First-principles data

Compound  Symmetry  Theory  Net moment [μB/atom]
tetragonal K5(CN2)2(N3)  I4/mmm, no. 139  r2SCAN+rVV10  0.00